Computed values

Formula	Case	Theory	Remark	Result
one Ir atom on free-standing pristine monolayer 1H-NbS2	where it lands	rev-vdW-DF2	the same calculation in r2SCAN+rVV10 missed its lab check	atom-to-midplane distance of the sheet 1.71 Å
single Sc atom on freestanding pristine monolayer 1H-TaS2	at the transition state for passing through	rev-vdW-DF2	-	atom-to-midplane distance of the sheet 1.04 Å; electrons lost by Sc according to Bader charge analysis 1.59 e; local magnetic moment on the Sc atom from Hirshfeld partitioning 0.00 μB; total spin moment M_tot 0 μB; shortest Sc-S distance 2.30 Å; shortest Sc-Ta distance 3.02 Å
single Cs atom on freestanding pristine monolayer GaS	at the transition state for passing through	r2SCAN+rVV10	-	atom-to-midplane distance of the sheet 0.35 Å; electrons lost by Cs according to Bader charge analysis 0.69 e; local magnetic moment on the Cs atom from Hirshfeld partitioning 0.01 μB; total spin moment M_tot 1 μB; shortest Cs-Ga distance 2.83 Å; shortest Cs-S distance 3.02 Å
one Ta atom on free-standing monolayer 1T-SnS2 with two S vacancies, one in each face and as close as they can be	at the transition state for passing through	r2SCAN+rVV10	-	atom-to-midplane distance of the sheet 1.02 Å; electrons lost by Ta according to Bader charge analysis 1.54 e; local magnetic moment on the Ta atom from Hirshfeld partitioning 0.01 μB; total spin moment M_tot 1 μB; shortest Ta-S distance 2.15 Å; shortest Ta-Sn distance 2.82 Å
one Ga atom on free-standing graphene with a divacancy whose 4 rim atoms are replaced by N and O in turn	where it lands	r2SCAN+rVV10	this method missed its lab check	atom-to-midplane distance of the sheet 1.40 Å
single Li atom on suspended pristine single-layer h-BN, 2% biaxial tension applied	where it lands	r2SCAN+rVV10	this method missed its lab check	atom-to-midplane distance of the sheet 2.48 Å
one Na atom on a free-standing 1H-MoS2 sheet with an isolated Mo vacancy	where it lands	r2SCAN+rVV10	this method missed its lab check	atom-to-midplane distance of the sheet 3.40 Å
isolated W atom on a suspended pristine 1T-PtSe2 monolayer	at its deepest site	r2SCAN+rVV10	-	atom-to-midplane distance of the sheet 0.38 Å; electrons lost by W according to Bader charge analysis 1.42 e; local magnetic moment on the W atom from Hirshfeld partitioning 1.07 μB; total spin moment M_tot 2 μB; shortest W-Se distance 2.39 Å; shortest W-Pt distance 2.50 Å
Zr adatom (single atom) on defect-free freestanding graphene	at the transition state for passing through	r2SCAN+rVV10	-	atom-to-midplane distance of the sheet 0.42 Å; electrons lost by Zr according to Bader charge analysis 2.05 e; shortest Zr-C distance 2.03 Å; distortion energy of the sheet 13.94 eV
isolated Hf atom on a suspended pristine 1T-HfS2 monolayer	at the transition state for passing through	r2SCAN+rVV10	-	atom-to-midplane distance of the sheet 0.63 Å; electrons lost by Hf according to Bader charge analysis 1.76 e; shortest Hf-S distance 2.45 Å; nearest-neighbour Hf-Hf distance 2.74 Å; distortion energy of the sheet 5.54 eV
one Ar atom on free-standing monovacancy (V_C) graphene	at the transition state for passing through	r2SCAN+rVV10	-	distance to the membrane center plane 0.05 Å; lateral offset from the center of the defect 0.20 Å; atoms-in-molecules (Bader) charge of the argon atom 0.19 e; shortest guest–sheet Ar–C distance 1.87 Å; pore widening, taken as the average in-plane shift of the nearest atoms away from the guest 0.39 Å; maximum displacement magnitude u_max among sheet atoms 1.06 Å
one Ti atom on free-standing monolayer 1H-MoS2 with a 21.8° tilt boundary of pentagons and heptagons, with Mo-Mo bonds	at the transition state for passing through	r2SCAN+rVV10	-	atom-to-midplane distance of the sheet 0.64 Å; electrons lost by Ti according to Bader charge analysis 1.37 e; local magnetic moment on the Ti atom from Hirshfeld partitioning 0.46 μB; total spin moment M_tot 2 μB; shortest Ti-S distance 2.35 Å; shortest Ti-Mo distance 2.52 Å
one Fe atom on a free-standing 1H-TaS2 sheet with an isolated Ta vacancy	where it lands	rev-vdW-DF2	the same calculation in r2SCAN+rVV10 missed its lab check	atom-to-midplane distance of the sheet 0.00 Å
one In atom on free-standing monolayer h-BN with a six-atom hole (one ring)	where it lands	r2SCAN+rVV10	this method missed its lab check	atom-to-midplane distance of the sheet 0.03 Å
single Sb atom on free-standing graphene with a divacancy co-doped by N and O alternating over its 4 rim sites	at the transition state for passing through	r2SCAN+rVV10	-	atom-to-midplane distance of the sheet 1.23 Å; electrons lost by Sb according to Bader charge analysis 1.65 e; local magnetic moment on the Sb atom from Hirshfeld partitioning 0.17 μB; total spin moment M_tot 1 μB; shortest Sb-O distance 2.04 Å; shortest Sb-N distance 2.17 Å
one Pt adatom on free-standing 1L 1H-MoS2 with one substitutional Nb (Nb_Mo)	at the transition state for passing through	r2SCAN+rVV10	-	atom-to-midplane distance of the sheet 0.32 Å; electrons lost by Pt according to Bader charge analysis -0.13 e; local magnetic moment on the Pt atom from Hirshfeld partitioning 0.25 μB; total spin moment M_tot 1 μB; shortest Pt-S distance 2.27 Å; shortest Pt-Mo distance 2.42 Å
one copper atom on free-standing graphene with a six-atom hole (one ring) whose 6 rim atoms each carry one fluorine atom	where it lands	r2SCAN+rVV10	this method missed its lab check	atom-to-midplane distance of the sheet 1.94 Å
one Mn atom on free-standing pristine monolayer 1H-MoTe2	at the transition state for passing through	r2SCAN+rVV10	-	atom-to-midplane distance of the sheet 2.42 Å; electrons lost by Mn according to Bader charge analysis 0.69 e; local magnetic moment on the Mn atom from Hirshfeld partitioning 3.88 μB; total spin moment M_tot 5 μB; shortest Mn-Te distance 2.41 Å; shortest Mn-Mo distance 2.89 Å
one Ne atom on free-standing graphene with a divacancy whose 4 rim atoms are replaced by O	at the transition state for passing through	r2SCAN+rVV10	-	distance to the membrane center plane 0.00 Å; lateral offset from the center of the defect 0.00 Å; atoms-in-molecules (Bader) charge of the neon atom -0.03 e; shortest guest–sheet Ne–O distance 2.11 Å; shortest guest–sheet Ne–C distance 2.60 Å; pore widening, taken as the average in-plane shift of the nearest atoms away from the guest 0.07 Å
Sc single atom on defective free-standing 1H-MoSe2 monolayer with a seven-atom vacancy (1 Mo + its 6 Se neighbours)	where it lands	r2SCAN+rVV10	this method missed its lab check	atom-to-midplane distance of the sheet 1.31 Å
Sn adatom on a free-standing 1H-MoSe2 monolayer with a V_Se2 column vacancy (top and bottom Se of the same column missing)	where it lands	r2SCAN+rVV10	this method missed its lab check	atom-to-midplane distance of the sheet 2.41 Å
one Zn adatom on unsupported graphene with a four-atom hole (a C and its three first neighbours) whose 6 dangling bonds are each passivated by one H	at the transition state for passing through	r2SCAN+rVV10	-	atom-to-midplane distance of the sheet 1.75 Å; electrons lost by Zn according to Bader charge analysis 0.23 e; local magnetic moment on the Zn atom from Hirshfeld partitioning 0.30 μB; total spin moment M_tot 2 μB; shortest Zn-C distance 2.39 Å; distortion energy of the sheet 1.30 eV
single Au atom on free-standing graphene with a divacancy co-doped by N and O alternating over its 4 rim sites	where it lands	r2SCAN+rVV10	this method missed its lab check	atom-to-midplane distance of the sheet 2.33 Å
one Pd atom on free-standing graphene with a six-atom hole (one ring)	where it lands	r2SCAN+rVV10	this method missed its lab check	atom-to-midplane distance of the sheet 0.01 Å